Calculated properties

Formula	Symmetry	Case	Method	Remark	Result
P4mm KNbO₃(001) slab between two SrO-terminated SrNbO₃(001) electrodes held at the same potential	-	17 cation planes thick, ending in NbO2, cubic perovskite SrNbO3 strained to fit the film, started as one domain, polarity named as it started	PBEsol on r2SCAN+rVV10 geometries	not checked against measurements; the film split into two opposed domains, so its polarization and field are only means; sensitive to the k-mesh; carriers spilled into the film in r2SCAN+rVV10, so barriers and fields reflect a pinned band edge, not the interface; rough, as the potential in the film isn't linear	electric field across the film thickness (negative when opposing the polarisation) 0.3 MV/cm
elementary step Pt(PF₃)* → PF₃* + Pt* on an Si-terminated PtSi(011) slab (lattice setting b < a < c) carrying 10.1 preadsorbed Si per nm²	-	1.58 nm² cell	RPBE//rev-vdW-DF2	the saddle has no imaginary mode on a rigid slab; it binds differently on the clean surface	ΔΔE_TS (covered − clean, each vs. gas phase) -1.06 eV
monoclinic ZrO₂	-	Al substitutional on Zr neighboring a missing O atom, charge 0, spin 1/2, on the O site with 3 Zr at a mean 2.09 Å, about C1 symmetry, nucleus: O with 1 Al at 1.92 Å and 2 Zr at 2.04 to 2.07 Å, 3.7 Å from the atom with the most spin	r2SCAN on HSE06 geometries	the sign means little, as η is near 1	e²qQ/h for ¹⁷O 0.60 MHz
wurtzite AlN	-	B substitutional on Al neighboring a missing N atom, charge +2, Cs symmetry, local vibrational mode: the highest of 2	HSE06 at r2SCAN's lattice	-	harmonic vibrational wavenumber 988 1/cm
amorphous SiO2 with 4.1 OH per nm²	-	band of the antisymmetric C-H stretch of CH2 bonded to C and Si (mixed with the C-H stretch of CH2 bonded to two C; one mode per cell) at the reacting site before the step O-H* + O-Si(nPr)Cl2* → (O)2Si(nPr)Cl* + HCl (earlier: Si(nPr)Cl3 binds at O-H and loses Cl as HCl), 1.5 nm² cell	GGA-PBEsol	not checked against measurements; one small patch, and a learned potential made the glass; rough, from few k-points	per-cell infrared absorption intensity summed over x and y in the surface plane 2.8 km/mol
WN	Pm-3m	Ar trapped at a vacancy of N, Ar next to 4 W and 8 N	r2SCAN meta-GGA	-	shortest Ar-W interatomic distance 2.39 Å; shortest Ar-N interatomic distance 2.82 Å; off-center displacement of Ar from the vacancy at the nearest ideal N site 0.09 Å
first transition state in the aqueous cleavage of the Si-O bond of Si(OSiH3)2(O⁻)-OSiH3 (a cluster model of SiO2 in an alkali) by acid hydrolysis with H3O⁺	-	3 further explicit waters, etchant at 1 mol/L, associative path; at this point: Si-O forms	B3LYP-D4/C-PCM	-	Si–O(leaving group) distance 1.647 Å; magnitude of the imaginary vibrational frequency 84 1/cm; forming Si–O bond distance 2.236 Å; angle of the bond being formed to the leaving-group bond 80 degrees
hexagonal La₂O₃	P-3m1	Zr substitutional on La neighboring the H interstitial, charge 0, on the O site with 4 La at 2.37 to 2.45 Å, atom: O with 4 La at 2.31 to 2.58 Å and 3 O at 2.85 to 2.88 Å, part of the defect	r2SCAN meta-GGA	-	ground-state Bader charge of O -1.36 e